formula  space group  system  functional  remark  E_vac − E_F [eV]
IrCo2  C2/m, monoclinic  (001) facet, 5.8 Å film  GAM  -  4.92
PdPtGe  I-4m2, tetragonal  (100) facet, 7.9 Å film  rVV10  -  5.06
UNI  -  2D slab  N12  doubtful  3.87
FeB2  P63/mmc, hexagonal  (10-10) facet, 4.8 Å film  PBEsol+SOC  -  4.63
CoGe2  C2/m, monoclinic  (100) facet, 7.2 Å film  DFT-HSE06  -  4.66
Ca2Pd4InSn  P-3m1, trigonal  (10-10) facet, 11.8 Å film  DFT-r2SCAN  -  3.37
Rh3NiAl6  P3m1, trigonal  (11-20) facet, 4.1 Å film  DFT-r2SCAN  -  4.63
Cs2Rh2NiS4  -  (110) film, about 8 Å thick (on the ordered crystal's own axes), with Se for the outermost S  BEEF-vdW  -  4.02
MnAl  Pmma, orthorhombic  (100) facet, 21.3 Å film  vdW-DF-cx  -  4.53
TbIr2B2  Fddd, orthorhombic  (100) facet, 4.4 Å film  DFT-r2SCAN  -  4.30
Rh3Sn4  C2/m, monoclinic  (100) facet, 6.3 Å film  r²SCAN+rVV10  doubtful  4.32
CoV  Pm-3m, cubic  (110) facet, 8.1 Å film  DFT-PBEsol  -  4.60
SrPd5Bi2  Immm, orthorhombic  (001) facet, 17.2 Å film  optB86b-vdW  -  4.37
TiTe  P4/nmm, tetragonal  2D slab, 1 layer  HISS  doubtful  3.95
HfCrP  -  (001) film, about 8 Å thick, with Nb for the outermost Hf  DFT-r2SCAN  doubtful  4.08
Cu2MoCl6  R3, rhombohedral  2D slab, 2 layers  MS0  -  5.96